Simulation summary

We ran r²SCAN on SrFeCoP2 in I-4m2 and found that its mean atomic volume is 16.3 Å3/atom. When MgPt2In in Pmm2 is calculated with HISS, the calculated E_g is 0.00 eV.